First-principles data

When neutral H in an interstitial position ($\mathrm{H_{i}}$) in PdTaNbS$_6$ (space group Cm) (27-atom cell) is calculated with PBE+D3(BJ), the average DOS within approximately ±0.4 eV of the Fermi level is 0.184 states/eV per atom.
We ran HSE03 on an Al$_2$InGa$_3$Sb$_6$(010) slab (space group Cm) (6.6 Å film) and found that its calculated lowest direct bandgap is 0.763 eV.